SrIr3B2 (P6/mmm) by r²SCAN -> K0 235 GPa
Ir6ZnGa5 (Immm) by r²SCAN -> K0 247 GPa
Cu16Zn7MnSn8Se24S8 (P1) by r²SCAN -> K0 67 GPa
YFeSi2 (Cmcm) by r²SCAN -> K0 117 GPa
MoSi2-type FeAl2 by r²SCAN -> K0 126 GPa
beta-CdUO4 by r²SCAN -> K0 133 GPa
TiGe (Pnma) by LDA -> K0 148 GPa
AgSn3Se4 (Cmmm) by r2SCAN+rVV10 -> K0 62 GPa
TiMo2AlC2 (P63/mmc) by PBEsol -> K0 234 GPa
Li6Mg (R-3) by r2SCAN+rVV10 -> K0 16 GPa
Rb2Hf3Te6 (C2/m) by r2SCAN+rVV10 -> K0 32 GPa
Y4Cu2AuSb8 (I-42m) by r2SCAN+rVV10 -> K0 76 GPa
lanthanum iron garnet (La3Fe5O12) by r2SCAN+U -> K0 151 GPa
SrLaNiO4 (I4mm) by r²SCAN -> K0 151 GPa
BaPd2S4 (P21/m) by r²SCAN -> K0 51 GPa
BiSbSi2Te6 (R3) by r2SCAN+rVV10 -> K0 24 GPa